When TaW3Mo4 (Pmmm) (-0.75% biaxial strain in the (100) plane) is calculated with hybrid DFT (HSE06), the volume per atom is 16 A^3/atom.

When trigonal Se (P3121) (+1.6% biaxial strain in the (11-20) plane) is calculated with r2SCAN+D3(BJ), the strain energy per atom is 2.348 meV atom⁻¹ and the mean in-plane stress σ_∥ (positive = tensile) is 0.882 GPa.

When Au (Fm-3m) (+3% biaxial strain in the (111) plane, other dimensions held) is calculated with DFT-PBEsol, the ρλ figure of merit for basal-plane transport is 8.733 10⁻¹⁶ Ω m², the product of resistivity and electron mean free path along the c direction is 8.637 10⁻¹⁶ Ω m², the strain energy per atom is 30.01 meV atom⁻¹ and the mean in-plane stress σ_∥ (positive = tensile) is 8.760 GPa.

We ran DFT-PBEsol on Mg2CdZnO4 (P-4m2) and found that its zero-frequency electronic refractive index (directional average) is 2.051.

When CaZn4O5 (I4/mmm) is calculated with rigid-ion Morse (force field), the lowest Γ-point phonon frequency excluding acoustic modes (imaginary reported as negative) is 76.41 1/cm.

We ran r2SCAN+D3(BJ) on Ga4SiGeSe2 (I-4) and found that its harmonic average of the effective mass of holes over crystal directions is 0.179 m0, its highest phonon frequency at q = 0 for the cell used in the calculation is 401.0 1/cm and its formation energy referenced to the I-42d phases of Ga2SiSe and Ga2GeSe is 0.299 meV atom⁻¹.

We ran PET-MAD-S 1.6+D3(BJ) (machine-learned potential) on ZnMg5O6 (P-3m1) (20 GPa) and found that its Tr(κ_L)/3 at 300 K is 37.64 W/m·K, its lattice thermal conductivity κ_⊥ (normal to c) at 300 K is 43.92 W/m·K, its c-axis κ_lat at 300 K is 25.10 W/m·K and its direction-averaged lattice contribution to the thermal conductivity at 300 K with every element isotopically pure is 42.54 W/m·K.

We ran DFT (r2SCAN) on AgLiCsCl2I (P21) and found that its average bond length from Li to its 2 closest atoms is 2.286 Å and its average bond length from Ag to its 2 closest atoms is 2.570 Å.

When Ca3SbCl3 (Pm-3m) is calculated with DFT-PBEsol, the harmonic average of the effective mass of holes over crystal directions is 0.342 m0, the VRH shear modulus G is 22.60 GPa, the aggregate Young's modulus Y (VRH) is 55.84 GPa, the elastic stiffness constant C11 is 84.48 GPa, the elastic stiffness constant C12 is 10.49 GPa and the elastic stiffness constant C44 is 16.07 GPa.

When AcCsSe2 (P63/mmc) (+1.6% (11-20) biaxial strain) is calculated with PBE0, the calculated minimum vertical band gap is 4.147 eV.

When Mo3Ta2W (Cmm2) is calculated with DFT (r2SCAN), the crystallographic density D_x is 14.06 g/cm³, the average nearest-neighbor distance is 2.724 Å, the unit-cell edge length a is 3.186 Å, the b is 4.578 Å, the unit cell dimension c is 13.50 Å and the average distance from the W site to its 14 nearest neighbors is 2.950 Å.

We ran WC on GaNaSe2S (Cm) and found that its volume per atom is 23 A^3/atom.

When AlGe3C3N (Pm) is calculated with hybrid DFT (HSE06), the crystallographic density D_x is 5.279 g/cm³, the average nearest-neighbor distance is 1.946 Å, the unit-cell edge length a is 5.235 Å, the b is 3.198 Å, the unit cell dimension c is 5.541 Å and the β angle of the conventional unit cell is 90.06 deg.

When KAcSe2 (R-3m) ((0001) biaxial strain, ε_∥ = -3%, ε_⊥ = 0) is calculated with RS-DDH, the calculated band gap E_g is 3.6 eV.

We ran DFT-PBEsol on WIrO5 (I4mm) and found that its lowest Γ-point phonon frequency excluding acoustic modes (imaginary reported as negative) is -30.88 1/cm.

We ran HISS on CrFeF6 (R-3) (remark: not the ground state) and found that its harmonic average of the effective mass of holes over crystal directions is 3.923 m0, its VRH shear modulus G is 38.51 GPa, its aggregate Young's modulus Y (VRH) is 75.01 GPa, its highest phonon frequency at q = 0 for the cell used in the calculation is 687.9 1/cm, its largest atomic spin magnetic moment is 4.344 μB and its formation energy referenced to the R-3c phases of CrF3 and FeF3 is -9.148 meV atom⁻¹.